With DFT-r2SCAN, we obtain for an O atom (bonded to 1 In and 2 Ga; 2.85 Å from the defect) at an O vacancy (charge 0; the missing O was bonded to 3 In and 1 Ga; nearest metals In at 2.0 Å, In at 2.1 Å, In at 2.1 Å, Ga at 2.3 Å and Ga at 4.0 Å) in amorphous In-Ga-O with In:Ga = 2:1 (remark: not checked against measurements; a learned potential made the glass; it may ionize in a larger cell; with the core hole its sign may differ) an initial-state O 1s core-level shift (CLS) from the mean O binding energy in the defect-free film of -0.06 eV and an initial-state chemical shift of the O 1s XPS binding energy from the same atom's defect-free value of 0.27 eV.
With transition-state theory on HSE06-D3(BJ)//r²SCAN+rVV10 with a ωB97M-V cluster correction, we obtain for the etch step (*Si)2SiF2 + Br2(g) → (*Si)SiBrF2 + *SiBr (Br2 breaking the Si-Si back bond; once the site has reacted with 1 F2) on Si(100)-2×1 with the dangling bond of every dimer atom saturated by one F (1.18 nm² cell) (remark: r2SCAN+rVV10 missed its lab check on barriers; a lower path may exist) a log10(r/s⁻¹) for barrier crossing per vacant site from the gas at 1 Torr and 25 °C of -16.4, a log10(r/s⁻¹) for barrier crossing per vacant site from the gas at 1 Torr and 250 °C of -8.5, a log10(r/s⁻¹) for barrier crossing per vacant site from the gas at 1 Torr and 600 °C of -4.2, a log10(k/s⁻¹) for barrier crossing from the adsorbed state at 25 °C of -9.8, a log10(k/s⁻¹) for barrier crossing from the adsorbed state at 250 °C of -0.5 and a log10(k/s⁻¹) for barrier crossing from the adsorbed state at 600 °C of 4.6.
Calculations on oxygen-site sulfur in m-ZrO2 (charge 0, at a 3-fold site of O, C1 symmetry) with HSE06 at r²SCAN's lattice yield an average S–Zr bond length over 2 bonds to the defect S of 2.399 Å.
With r²SCAN+rVV10, we obtain for a single Ta adatom supported on a MoTe2 monolayer sheet (remark: this method missed its lab check on barriers; the adatom is metastable, as it's lower once it enters or rearranges the surface; it may sink or react before it hops; the program warned about an electronic state) an activation energy for adatom hopping along the easiest direction of 0.649 eV.
Calculations on the step running along the [1-12] direction on the (110) facet of cubic Ir in Fm-3m, no. 225 (unreconstructed, one layer high, from the vicinal (5 3 -1) surface with terraces 4.4 Å wide) with DFT-PBEsol yield an E_step(unrelaxed) − E_step(relaxed) per step period of 36 meV, a total coordination deficit per step period relative to the terraces (r_cut = 3.25 Å) of 1, a translational period parallel to the ledge of 4.70 Å and a step height of 1.36 Å.
With r²SCAN-D4//ωB97X-D3(BJ), we obtain for the gas-phase reaction Mo(cyclo[CH2CHCHCHCHCHCH])(CO)2 + Si(OH)(CH3)(OSiH3)2 → MoH(cyclo[CH2CHCHCHCHCHCH])(OSi(CH3)(OSiH3)2)(CO)2 (second reactant: a molecular model of a silanol beside a methyl; surface modeled: a low-k organosilicate) (remark: not checked against measurements) an enthalpy barrier at 298 K with respect to the free reactants on the singlet potential energy surface of -26.6 kJ mol⁻¹.
Calculations on the reaction Si-Si + HCl → Si-Cl + H-Si of one molecule with one Si-Si bond in amorphous SiOₓ with x = 1.5 (modelled as Si44O66) (at one 2.42 Å bond picked for a low product, with the attacked Si bonded to 2 O and 2 Si, and the leaving Si to 2 O and 2 Si at angles of 102°, 111° and 117° to the bond) with r²SCAN on r²SCAN+rVV10 geometries (remark: not checked against measurements; the glass is a bond-switching model) yield a ΔE(free molecule + empty glass → pre-reaction complex) of 0.06 eV.
With ωB97M-V/SMD//B3LYP-D4 with 12 explicit outer waters and a learned potential's vibrations, we obtain for the aqueous conversion of [Ce(C6H4O2)2(H2O)4]⁻ (square antiprismatic, doublet, ligand bound by 4 phenolic O) to [Ce(C6H4O2)2(H2O)4]⁻ (dodecahedral, doublet, ligand bound by 4 phenolic O) (ligand, in any protonation state: catecholate) (remark: not checked against measurements; unsure by about 10 kJ/mol) a standard Gibbs free energy change at 25 °C of 18.0 kJ mol⁻¹.
Calculations on a C atom (bonded to 3 H and N; one of 8 alike) of intact adsorbed Hf(NMe2)4 on clean (110) surface of tungsten (coverage 0.88 per nm²) with RPBE ΔSCF on r²SCAN+rVV10 geometries (remark: not checked against measurements; at best metastable, as a reacted form is lower; the hole is probably overscreened in this small cell; a charge-transfer final state, so the main line may lie higher) yield a core-level C 1s binding-energy shift (relative to C bonded to 3 H and N in gaseous Hf(NMe2)4, a mean over 8 such atoms, after adding the adsorbate-free surface's work function) of 0.24 eV.
With PBEsol on HSE06 geometries, we obtain for indium on a lattice site paired with nitrogen on a lattice site in α-Ge (at the measured lattice, charge -1, spin 1/2, about C3v symmetry, nucleus: Ge with 4 Ge at 2.45 to 2.47 Å, 6.36 Å from the atom with the most spin, mean of 6 alike) (remark: the cell is far too small for this state; sensitive to the k-mesh) a spin-up minus spin-down electron count in the atom's Voronoi cell of 0.012 electrons.
Calculations on the band of the antisymmetric C-H stretch of CH3 bonded to Si (6 modes per cell) at the reacting site before the step O-SiMe3* + WF6 → O-WF5* + SiMe3F (earlier: SiMe3(NMe2) binds at O-H and loses NMe2 as HNMe2) on OH-terminated α-cristobalite SiO2(101) with 4.9 single Si-OH groups per nm² (1.6 nm² cell) with r²SCAN+rVV10 (remark: such values missed their lab check in r2SCAN+rVV10) yield a ν̃_harm of the band's lowest-wavenumber component of 3089 cm-1, a maximum harmonic wavenumber among the band's modes of 3098 cm-1, a band position in the harmonic approximation with the electric vector perpendicular to the surface of 3097 cm-1 and a harmonic IR band position for light polarized parallel to the surface of 3091 cm-1.
Calculations on the reaction NH3* + Cl* → NH2* + HCl* on Al-terminated Ni2Al3(10-11) with RPBE//rev-vdW-DF2 (remark: not checked against measurements) yield a reaction energy with each species adsorbed separately of 1.25 eV.
Calculations on the reaction CH3CH2CH2CH* → CH3CH2CH2C* + H* on Al/Ru-terminated RuAl(110) with optB88-vdW//rev-vdW-DF2 (remark: the same calculation in rev-vdW-DF2 missed its lab check; no saddle was found on the path) yield an activation energy along the proposed path, from the adsorbed reactant of 0.19 eV.
With r²SCAN+rVV10 on r²SCAN geometries, we obtain for one impact of a neutral 50 eV Ne atom on fluorinated monoclinic HfO2(-111), with 18.3 F per nm² (incident along the normal, aimed at a point 0.1 Å from the highest Hf atom, on a line that passes 0.54 Å from F 1.8 Å above the top and 0.10 Å from Hf at the top, slab at 0 K, at the moment of the greatest force on the projectile) (remark: not checked against measurements; one trajectory, not a mean) a potential energy relative to the slab at rest and the projectile at infinity of 19.75 eV.
With DFT-HSE06, we obtain for aluminum-site yttrium paired with the oxygen vacancy in α-Al2O3 in R-3c, no. 167 (charge +1, spin 1/2, about C1 symmetry, nucleus: Al with 5 O at 1.79 to 1.98 Å, 2.94 Å from the atom with the most spin) (remark: the isotropic part lacks core polarization) a smallest-magnitude principal value of the ²⁷Al hyperfine tensor of 39.8 MHz, an intermediate-magnitude principal component of A(²⁷Al) of 40.0 MHz and a largest-magnitude principal value of the ²⁷Al hyperfine tensor of 64.4 MHz.
With HISS, we obtain for a N_3≡P configuration, P substituting for the dangling-bond Si, near the interface of Si3N4 on the polar Al0.25Ga0.75N faces (1.0 Å into the amorphous Si3N4 from interface 2, the N face, (000-1), of Al0.25Ga0.75N against Si3N4) (remark: one site in one model; the same calculation in HSE06 missed its lab check) an ε(0/-1) − E_VBM, Al0.25Ga0.75N of 3.98 eV and an ε(-1/-2) − E_VBM, Al0.25Ga0.75N of 4.38 eV.